- the transition state of the gas-phase silylation MoO2Br2 + SiH2Cl2 → MoO2(SiHCl2)Br + HBr, singlet path: ωB97X-D3(BJ) magnitude of the imaginary frequency 453 cm-1, Mo-H distance (additional bond between the two reactants) 2.09 Å, Mo-H Mayer bond order (additional bond between the two reactants) 0.16, total Hirshfeld charge on the first reactant's atoms -0.04 e
- hydrogenated silicon nitride glass (SiN:H, H atomic fraction 20%) represented by Si₄₄N₆₂H₂₆, one Xe atom, bottleneck site of one supercell, within a ring formed by 8 Si and 8 N atoms, centred 1.27 Å from the closest atom of the undistorted network, shortest contact Xe···H = 2.46 Å: PBE0-D3(BJ) on r²SCAN+rVV10 geometries (remark: not checked against measurements; the glass is a bond-switching model) barrier to permeation (highest point of the easiest path through the glass, relative to the free gas) 4.73 eV, barrier to diffusion (highest point of the easiest path through the glass, relative to the lowest site) 4.01 eV
- 4H-SiC (P6₃mc), H on the C site (HC), 4H, C k site, +1 charge state, off-center H, free-carrier scattering neglected, defect concentration 1×10²⁰ cm⁻³, directionally averaged: PBEsol (partly with r²SCAN force constants) + T-matrix and Boltzmann transport (remark: the same calculation in r2SCAN missed its lab check on dopants that give free carriers; the defect's scattering is probably a little low; from a small supercell, whose images affect the defect strongly; rough, as an atom is too loosely held to be harmonic) lattice thermal conductivity at 300 K (free paths limited by boundaries to 20 nm) 22.9 W/(m K), lattice thermal conductivity at 300 K (free paths limited by boundaries to 100 nm) 43.8 W/(m K), lattice thermal conductivity at 300 K (free paths limited by boundaries to 1000 nm) 65.2 W/(m K)
- gas-phase reaction GeMe3(OiPr) → GeHMe3 + Me2CO: transition-state theory on CCSD(T)//PBE0-D3(BJ) (remark: not checked against measurements) log10 of the high-pressure rate constant in s⁻¹ (200 °C) -15.7, log10 of the high-pressure rate constant in s⁻¹ (300 °C) -10.7, log10 of the high-pressure rate constant in s⁻¹ (400 °C) -7.2
- SrTiO₃-based perovskite alloy with 4 Y on the Sr sublattice and 4 Al on the Ti sublattice per 8 formula units, P1, one SQS, σij = 0, pseudocubic frame with a ≤ b ≤ c: PBEsol (remark: not checked against measurements; the cell is polar, so this may be a frozen ferroelectric's response; omits the quantum motion that keeps real SrTiO3 non-polar; includes local shifts around the defects) ionic polarization from formal charges 1.9 μC/cm²
- bare Ru(0001) surface, O atom (in O3Ru; bonded to Ru) of the adsorbed product of the step RuO4 → RuO3* + O*, surface coverage 0.99 nm⁻²: PBEsol ΔSCF on r²SCAN+rVV10 geometries (remark: its lab check passed, but had no case like this; the product may have lower forms) core-level O 1s binding energy (from the Fermi level, calibrated to one measured line) 529.67 eV
- gaseous Al(SiH3), name: (silyl)aluminium: ωB97X-D3(BJ) Hirshfeld charge on the Al atom 0.20 e, Hirshfeld charge on the silyl ligand -0.20 e
- gaseous W(CO)5(CNMe), name: pentacarbonyl(methyl isocyanide)tungsten: ωB97M-V without VV10//ωB97X-D3(BJ) dipole moment 6.44 D
- the gas-phase dissociation In(NCO)2 → In(NCO) + NCO: ωB97M-V//ωB97X-D3(BJ) (remark: not checked against measurements) bond dissociation energy at 0 K 1.69 eV
- InMe3 adsorbed on amorphous Al2O3 with 7.2 OH per nm², molecular adsorption, coverage 0.90 nm⁻²: r²SCAN+rVV10 (remark: one small patch, and a learned potential made the glass; the surface is metastable, as it has a lower form; at best metastable, as a reacted form is lower in r2SCAN+rVV10; a bond of the surface opens) deformation energy of the surface 0.21 eV, deformation energy of the adsorbate 0.11 eV, interaction energy of the deformed adsorbate and surface -1.65 eV, nonlocal dispersion term of the adsorption energy -0.38 eV
- NH₂/NH-terminated β-Si₃N₄(0001) (6.0 NH₂ nm⁻², 6.0 NH nm⁻²), reaction N-Hf(NH2)2(NMe2)* + NH3 → N-Hf(NH2)3* + HNMe2 (co-reactant's ligand exchange; following N-H* + Hf(NMe2)4 → N-Hf(NMe2)3* + HNMe2 and then N-Hf(NMe2)3* + NH3 → N-Hf(NH2)(NMe2)2* + HNMe2 and then N-Hf(NH2)(NMe2)2* + NH3 → N-Hf(NH2)2(NMe2)* + HNMe2; the grafted Hf is bonded to one N, one NH and one NH2 of the surface), slab model with a 1.50 nm² lateral cell: r²SCAN+rVV10 (remark: this method missed its lab check on barriers) activation barrier (from the adsorbed state) 0.88 eV, transition-state energy (relative to the separated reactants) 0.15 eV, reverse barrier (from the adsorbed products) 0.64 eV, overall barrier (largest rise from any state to a later one, desorption included) 1.05 eV
- aqueous conversion of [Ca(NO3)(H2O)6]⁺ (dodecahedral, singlet, ligand bound by 2 O) to [Ca(NO3)(H2O)7]⁺ (dodecahedral, singlet, ligand bound by 1 O), balanced by liquid water; ligand, in any protonation state: nitrate: ωB97M-V/SMD//B3LYP-D4 with 12 explicit outer waters and a learned potential's vibrations (remark: not checked against measurements; unsure by about 10 kJ/mol) standard Gibbs energy change at 25 °C 2.0 kJ/mol
- reaction CH* → C* + H* on N-terminated ε-TaN(10-11): rev-vdW-DF2 (remark: this method missed its lab check) activation barrier from the adsorbed reactant 1.90 eV
- silicon (100) surface, 2×1 dimer reconstruction, with one hydrogen atom on each dimer atom, reaction Si-H* + Si2Cl6 → Si-Cl* + SiH(SiCl3)Cl2, 1.18 nm² of surface per supercell: HSE06-D3(BJ)//r²SCAN+rVV10 (remark: not checked against measurements) reaction energy (from the separated reactants to the adsorbed products) -0.58 eV, reaction energy (from the separated reactants to the separated products) -0.03 eV, desorption energy of the gaseous product 0.55 eV
- isolated slab with 5 metal-atom layers built from bulk P21/c ZrO₂ in the (111) orientation, adsorbate-free (2 × 1) surface unit cell: r²SCAN+rVV10 (remark: not checked against measurements) mean cation Bader charge in cation layer 1 (counted from the surface, mean of both faces) 2.63 e, mean cation Bader charge in cation layer 2 (counted from the surface, mean of both faces) 2.67 e, mean cation Bader charge in cation layer 3 (counted from the surface, mean of both faces) 2.67 e
- Si₀.₅Ge₀.₅(100)-(2×1) slab with every dimer atom bonded to a single Cl, etch step (*Si)SiCl3 → *SiCl + SiCl2(g) (SiCl2 leaving; once the site has reacted with 2 Cl2), periodic surface cell, 1.22 nm² in area: RPBE//r²SCAN+rVV10 (remark: r2SCAN+rVV10 missed its lab check on desorption; includes the strain of a crowded layer; one random arrangement of the alloy) reaction energy (to the separated products) -0.56 eV
- amorphous HfO2 with 6.7 OH per nm², reaction O-H* + Hf(OtBu)4 → O-Hf(OtBu)3* + tBuOH (Hf(OtBu)4 = tetrakis(tert-butoxo)hafnium) at a full inhibitor layer of butylphosphonic acid (bound by BuPO3H2 + OH* → PC4H10O3* + H2O; 3.3 per nm²), less one molecule per cell,, 1.19 nm² cell: ωB97M-V//r²SCAN+rVV10 (remark: not checked against measurements; a surface atom is drawn up, over an unknown barrier; an unconfirmed saddle; crowded by its periodic images; one patch of a glass that a learned potential made) activation barrier (from the adsorbed state) 1.06 eV
- Ge (Fd-3m) with Sn on 0.463% of the Ge sites (2.0×10²⁰ cm⁻³), periodic array of neutral dopants, at the undoped r2SCAN lattice, no spin-orbit coupling, conduction band edge taken at L: LAK on r²SCAN geometries (remark: the same calculation in HSE06 missed its lab check) computed change in the band gap on doping (between the host-like band edges) 0.000 eV
- single Rh adatom at an Ru-substituted B-type step of Rh(111), with every second edge atom replaced by Ru: transition-state theory on r²SCAN+rVV10 with PBEsol's prefactor (remark: this method missed its lab check on barriers; the slab's magnetism may be an artefact; the added element's arrangement is assumed; the prefactor is assumed, and may be tenfold off; only a scale, as the barrier is under 3 kT) rate per path of descending the step by exchange (400 °C) 2e+11 s⁻¹
- amorphous In-Ga-Zn oxide (In:Ga:Zn = 3:1:1), O atom (bonded to 3 In; 1.73 Å from the defect) at interstitial H (charge +1; as a hydroxyl; nearest metals Zn at 2.4 Å, In at 2.6 Å, Ga at 2.7 Å, In at 3.1 Å and In at 3.1 Å): HSE06 on r²SCAN geometries (remark: such values missed their lab check; a learned potential made the glass; the sign means little, as η is near 1) quadrupole coupling C_Q of ¹⁷O -2.91 MHz
- amorphous 1:3:6 indium-gallium-zinc oxide, O atom (bonded to 1 Ga and 3 Zn; to 4 Zn without the defect; 2.93 Å from the defect) at an O vacancy (charge 0; the missing O was bonded to 2 Ga and 1 Zn; nearest metals Ga at 1.3 Å, Ga at 1.3 Å, Zn at 3.0 Å, Zn at 3.0 Å and Zn at 3.5 Å): HSE06 on r²SCAN geometries (remark: such values missed their lab check; a learned potential made the glass; includes a lasting rearrangement of the glass) quadrupole coupling C_Q of ¹⁷O -3.15 MHz
- gas-phase dissociative ionization e⁻ + Fe(CO)3(SMe2) → Fe(CO)3⁺ + Me2S + 2 e⁻: ωB97M-V//ωB97X-D3(BJ) (remark: not checked against measurements; far from the other functionals; a ground state's spin is unsure) thermochemical threshold energy at 0 K 7.83 eV
- GaAs (F-43m) with Si on 3.12% of the As sites (6.9×10²⁰ cm⁻³), periodic array of neutral dopants, at the undoped r2SCAN lattice, no spin-orbit coupling: HSE06 on r²SCAN geometries (remark: this method missed its lab check) computed change in the band gap on doping (between the host-like band edges) -0.035 eV
- the gas-phase dissociation IrCp(PH3)⁺ → Ir(PH3) + Cp⁺: ωB97M-V//ωB97X-D3(BJ) (remark: not checked against measurements) dissociation energy at 0 K 5.40 eV